Simulation summary

At the r2SCAN+rVV10 level, Fe_5/1T-HfS2 (monolayer) (minimum-energy configuration found, non-reacted with the surface) (remark: this method missed its lab check; rests on an intact structure that is metastable against reacting with the surface; the flat form isn't level) shows a binding energy relative to separate adsorbed clusters of 3 and 2 atoms (positive if bound) of 0.37 eV. According to PBEsol, an adsorbed Fe5 cluster on otherwise adsorbate-free wurtzite ZnO(10-10) (minimum-energy configuration found, non-reacted with the surface) (remark: the same calculation in r2SCAN+rVV10 missed its lab check; rests on an intact structure that is metastable against reacting with the surface) has a binding energy relative to separate adsorbed clusters of 3 and 2 atoms (positive if bound) of 2.17 eV.